DFT results

pair of bare Cu(111) and, as its reference, amorphous SiO₂ with 4.1 OH/nm², initial uptake of MoO2Br2 with no inhibitor, precursor at 10 Pa / transition-state theory on r²SCAN+rVV10 (no better than guessing on published processes) (remark: this method missed its lab check on sticking probabilities; first steps on ideal surfaces, not a film's selectivity; one patch of a glass that a learned potential made; the limits are for a further step that takes 1 s or no time; the slab has a lower form; this approach missed its lab check on selectivity) / lower limit of log10 of the uptake-rate ratio Cu(111)/SiO₂ at 250 °C: 2.2 / lower limit of log10 of the uptake-rate ratio Cu(111)/SiO₂ at 400 °C: 1.3 / lower limit of log10 of the uptake-rate ratio Cu(111)/SiO₂ at 550 °C: -1.0 / upper bound on log10 of the uptake-rate ratio, Cu(111) to SiO₂, at 250 °C: 4.6 / upper bound on log10 of the uptake-rate ratio, Cu(111) to SiO₂, at 400 °C: 4.7 / upper bound on log10 of the uptake-rate ratio, Cu(111) to SiO₂, at 550 °C: 4.7